Formula	System	Method	Remark	Result
amorphous phase of InGaZnO<sub>4</sub> (3 K/ps quench)	Zn atom (neighbours O at 1.93, 1.97, 2.07 and 2.13 Å; nearest metal Ga at 2.91 Å), defect-free, melt-quenched sample 1	DFT (r2SCAN)	not checked against measurements; a learned potential made the glass	initial-state Zn 1s binding-energy shift (relative to its element's mean in the defect-free film) 0.37 eV
amorphous Ga-Zn-O with Ga:Zn = 1:1	Zn atom (bonded to 4 O; 3.02 Å from the defect) at interstitial H (charge +1; as a hydroxyl; nearest metals Ga at 2.4 Å, Ga at 2.6 Å, Zn at 2.6 Å, Zn at 2.6 Å and Zn at 2.6 Å)	DFT (r2SCAN)	not checked against measurements; a learned potential made the glass; includes a lasting rearrangement of the glass; without the cell's charged background, about 0.2 eV higher per unit of positive charge; with the core hole its sign may differ	initial-state Zn 1s binding-energy shift (relative to its element's mean in the defect-free film) -0.12 eV; initial-state Zn 1s binding-energy shift (relative to the same atom without the defect) 0.07 eV
amorphous In-Ga-Zn oxide (In:Ga:Zn = 2:1:3)	Zn atom (bonded to 4 O; 2.92 Å from the defect) at an O vacancy holding two H (charge +2; as one H on metal and a hydroxyl; the missing O was bonded to 1 In and 3 Zn; nearest metals Zn at 1.7 Å, Zn at 2.2 Å, Zn at 2.2 Å, In at 2.5 Å and Zn at 3.0 Å)	DFT (r2SCAN)	not checked against measurements; a learned potential made the glass; without the cell's charged background, about 0.2 eV higher per unit of positive charge; with the core hole its sign may differ	initial-state Zn 1s binding-energy shift (relative to its element's mean in the defect-free film) 0.56 eV; initial-state Zn 1s binding-energy shift (relative to the same atom without the defect) 0.04 eV
amorphous mixed oxide of indium, gallium and zinc in the atomic proportions 1:3:6	Zn atom (bonded to 5 O; 3.41 Å from the defect) at an O vacancy (charge 0; the missing O was bonded to 1 Ga and 3 Zn; nearest metals Ga at 1.6 Å, Zn at 1.6 Å, Zn at 1.9 Å, Zn at 2.5 Å and Zn at 3.3 Å)	DFT (r2SCAN)	not checked against measurements; a learned potential made the glass; with the core hole its sign may differ	initial-state Zn 1s binding-energy shift (relative to its element's mean in the defect-free film) -0.09 eV; initial-state Zn 1s binding-energy shift (relative to the same atom without the defect) -0.01 eV
amorphous mixed oxide of indium, gallium and zinc in the atomic proportions 5:1:3	Zn atom (bonded to 4 O; 3.78 Å from the defect) at an O vacancy holding two H (charge 0; as two H on metals; the missing O was bonded to 2 In and 1 Zn; nearest metals In at 2.1 Å, In at 2.1 Å, Zn at 2.2 Å, In at 3.2 Å and Zn at 3.2 Å)	DFT (r2SCAN)	not checked against measurements; a learned potential made the glass; with the core hole its sign may differ	initial-state Zn 1s binding-energy shift (relative to its element's mean in the defect-free film) -0.34 eV; initial-state Zn 1s binding-energy shift (relative to the same atom without the defect) -0.01 eV
amorphous mixed oxide of indium, gallium and zinc in the atomic proportions 1:1:4	Zn atom (bonded to 4 O; 3.87 Å from the defect) (the lower in shift of 2 such) at an O vacancy holding two H (charge 0; as two H on metals; the missing O was bonded to 1 Ga and 2 Zn; nearest metals Zn at 1.8 Å, Zn at 1.9 Å, Ga at 2.4 Å, Zn at 3.3 Å and Ga at 3.3 Å)	DFT (r2SCAN)	not checked against measurements; a learned potential made the glass; with the core hole its sign may differ	initial-state Zn 1s binding-energy shift (relative to its element's mean in the defect-free film) -0.41 eV; initial-state Zn 1s binding-energy shift (relative to the same atom without the defect) 0.00 eV
amorphous In-Ga-Zn oxide (In:Ga:Zn = 2:1:2)	Zn atom (bonded to 4 O; 3.40 Å from the defect) at interstitial H (charge -1; as H on metal; nearest metals Zn at 1.7 Å, Zn at 1.7 Å, In at 2.7 Å, In at 3.2 Å and Zn at 3.4 Å)	DFT (r2SCAN)	not checked against measurements; a learned potential made the glass; usually not the lowest form at this charge; without the cell's charged background, about 0.2 eV higher per unit of positive charge; with the core hole its sign may differ	initial-state Zn 1s binding-energy shift (relative to its element's mean in the defect-free film) -0.14 eV; initial-state Zn 1s binding-energy shift (relative to the same atom without the defect) 0.01 eV
amorphous Ga-Zn-O with Ga:Zn = 1:5	Zn atom (bonded to 4 O; 3.77 Å from the defect) (the higher in shift of 2 such) at an O vacancy (charge 0; the missing O was bonded to 4 Zn; nearest metals Zn at 1.6 Å, Zn at 1.7 Å, Zn at 1.7 Å, Zn at 1.9 Å and Zn at 3.7 Å)	DFT (r2SCAN)	not checked against measurements; a learned potential made the glass; with the core hole its sign may differ	initial-state Zn 1s binding-energy shift (relative to its element's mean in the defect-free film) 0.28 eV; initial-state Zn 1s binding-energy shift (relative to the same atom without the defect) -0.01 eV
amorphous mixed oxide of indium, gallium and zinc in the atomic proportions 1:3:2	Zn atom (bonded to 6 O; to 4 O without the defect; 3.70 Å from the defect) at an O vacancy (charge +2; the missing O was bonded to 1 In, 1 Ga and 1 Zn; nearest metals Zn at 1.7 Å, Ga at 2.0 Å, In at 2.3 Å, Ga at 2.6 Å and Ga at 2.8 Å)	DFT (r2SCAN)	not checked against measurements; a learned potential made the glass; without the cell's charged background, about 0.2 eV higher per unit of positive charge; with the core hole its sign may differ	initial-state Zn 1s binding-energy shift (relative to its element's mean in the defect-free film) 0.60 eV; initial-state Zn 1s binding-energy shift (relative to the same atom without the defect) 0.06 eV
amorphous mixed oxide of indium, gallium and zinc in the atomic proportions 5:1:6	Zn atom (bonded to 4 O; 3.50 Å from the defect) at an O vacancy holding one H (charge +1; as H on metal; the missing O was bonded to 1 In, 1 Ga and 2 Zn; nearest metals Zn at 1.9 Å, In at 2.0 Å, Ga at 2.9 Å, Zn at 3.5 Å and Zn at 3.6 Å)	DFT (r2SCAN)	not checked against measurements; a learned potential made the glass; includes a lasting rearrangement of the glass; without the cell's charged background, about 0.2 eV higher per unit of positive charge; with the core hole its sign may differ	initial-state Zn 1s binding-energy shift (relative to its element's mean in the defect-free film) -0.36 eV; initial-state Zn 1s binding-energy shift (relative to the same atom without the defect) -0.35 eV
amorphous In-Zn-O with In:Zn = 1:3	Zn atom (bonded to 4 O; 3.44 Å from the defect) at an O vacancy (charge +2; the missing O was bonded to 2 In and 2 Zn; nearest metals In at 2.1 Å, Zn at 2.6 Å, Zn at 2.6 Å, In at 2.7 Å and Zn at 3.2 Å)	DFT (r2SCAN)	not checked against measurements; a learned potential made the glass; includes a lasting rearrangement of the glass; without the cell's charged background, about 0.2 eV higher per unit of positive charge; with the core hole its sign may differ	initial-state Zn 1s binding-energy shift (relative to its element's mean in the defect-free film) 0.16 eV; initial-state Zn 1s binding-energy shift (relative to the same atom without the defect) 0.06 eV
amorphous In-Zn-O with In:Zn = 1:5	Zn atom (bonded to 4 O; 3.75 Å from the defect) at interstitial H (charge -1; as H on metal; nearest metals Zn at 1.6 Å, In at 2.1 Å, Zn at 2.6 Å, Zn at 3.2 Å and Zn at 3.2 Å)	DFT (r2SCAN)	not checked against measurements; a learned potential made the glass; usually not the lowest form at this charge; without the cell's charged background, about 0.2 eV higher per unit of positive charge; with the core hole its sign may differ	initial-state Zn 1s binding-energy shift (relative to its element's mean in the defect-free film) -0.16 eV; initial-state Zn 1s binding-energy shift (relative to the same atom without the defect) -0.04 eV
amorphous In-Zn-O with In:Zn = 1:1	Zn atom (bonded to 4 O; 3.26 Å from the defect) at an O vacancy (charge 0; the missing O was bonded to 3 In and 1 Zn; nearest metals Zn at 1.9 Å, In at 2.1 Å, In at 2.2 Å, In at 2.7 Å and Zn at 3.3 Å)	DFT (r2SCAN)	not checked against measurements; a learned potential made the glass; the structure isn't a minimum in HSE06; it may ionize in a larger cell; with the core hole its sign may differ	initial-state Zn 1s binding-energy shift (relative to its element's mean in the defect-free film) -0.09 eV; initial-state Zn 1s binding-energy shift (relative to the same atom without the defect) 0.05 eV
amorphous mixed oxide of indium, gallium and zinc in the atomic proportions 2:1:1	Zn atom (bonded to 5 O; 2.46 Å from the defect) at interstitial H (charge +1; as a hydroxyl; nearest metals Ga at 2.3 Å, Zn at 2.5 Å, In at 2.7 Å, Ga at 2.7 Å and Zn at 2.8 Å)	DFT (r2SCAN)	not checked against measurements; a learned potential made the glass; without the cell's charged background, about 0.2 eV higher per unit of positive charge; with the core hole its sign may differ	initial-state Zn 1s binding-energy shift (relative to its element's mean in the defect-free film) 0.41 eV; initial-state Zn 1s binding-energy shift (relative to the same atom without the defect) 0.38 eV
amorphous In-Ga-Zn oxide (In:Ga:Zn = 3:1:2)	Zn atom (bonded to 4 O; 2.98 Å from the defect) at an O vacancy holding one H (charge +1; as H on metal; the missing O was bonded to 1 In, 1 Ga and 2 Zn; nearest metals Ga at 1.7 Å, In at 2.2 Å, Zn at 2.9 Å, Zn at 3.0 Å and Zn at 3.0 Å)	DFT (r2SCAN)	not checked against measurements; a learned potential made the glass; includes a lasting rearrangement of the glass; without the cell's charged background, about 0.2 eV higher per unit of positive charge; with the core hole its sign may differ	initial-state Zn 1s binding-energy shift (relative to its element's mean in the defect-free film) 0.11 eV; initial-state Zn 1s binding-energy shift (relative to the same atom without the defect) 0.18 eV
amorphous mixed oxide of indium, gallium and zinc in the atomic proportions 1:1:2	Zn atom (bonded to 4 O; 3.71 Å from the defect) at an O vacancy holding one H (charge -1; as H on metal; the missing O was bonded to 1 In, 1 Ga and 2 Zn; nearest metals Zn at 2.0 Å, Ga at 2.0 Å, In at 2.1 Å, Zn at 2.3 Å and Zn at 3.4 Å)	DFT (r2SCAN)	not checked against measurements; a learned potential made the glass; it may ionize in a larger cell; metals trap two of the electrons, and in HSE06 such forms are almost never as stable as charge +1; without the cell's charged background, about 0.2 eV higher per unit of positive charge; with the core hole its sign may differ	initial-state Zn 1s binding-energy shift (relative to its element's mean in the defect-free film) 0.27 eV; initial-state Zn 1s binding-energy shift (relative to the same atom without the defect) 0.15 eV